compound	space group	case	functional	remark	result
tetragonal CuInSiS4	I-4, #82	-	r2SCAN	-	volume 21.8 Å³ per atom
Y3NbRu4	P4/mmm	-	HSEsol	-	theoretical bandgap 0.00 eV
cubic CuBC4N4	P-43m, #215	-	EV93	-	average high-frequency dielectric constant 3.174; zero-frequency electronic refractive index (directional average) 1.782; birefringence (n_e − n_o) 0.000
tetragonal LaIr2B2C	I4/mmm, #139	-	r2SCAN	-	average DOS within approximately ±0.2 eV of the Fermi level 0.384 states/eV per atom
monoclinic Fr2Na3Cl5	C2/m, #12	-	PBEsol	-	mean separation ⟨d⟩ between chlorine and its 2 closest neighbors 2.770 Å
V2WMo	Fm-3m	-	r2SCAN	-	average DOS within approximately ±0.2 eV of the Fermi level 0.782 states/eV per atom; Fermi-surface average of v_F 5.866 10⁵ m/s
tetragonal Ta2CrIr	P4/mmm, #123	under 8 GPa pressure	HSE06	without LO-TO splitting	ω_max(Γ) 309 cm⁻¹
chalcopyrite MgGeAs2	-	under 4.5 GPa pressure	r2SCAN	-	frequency of the lowest Γ-point optical mode (negative values denote imaginary frequencies) 66.15 cm⁻¹
monoclinic Ca2HfZrSb4	P2/m, #10	-	HISS	-	theoretical bandgap 0.00 eV
PdCoO2 delafossite	-	+0.8% (10-10) biaxial strain	OFR2	-	average DOS within approximately ±0.2 eV of the Fermi level 0.158 states/eV per atom; Fermi-surface average of v_F 5.392 10⁵ m/s
monoclinic Al5NAsP2Sb	Cm, #8	-	SevenNet-l3i5 (machine-learned potential)	-	aggregate shear-wave velocity V_S 3.138 km/s; Debye temperature from elastic wave velocities 383.9 K
rhombohedral CaAl2As2	R-3m, #166	-	r2SCAN0	-	theoretical bandgap 1.55 eV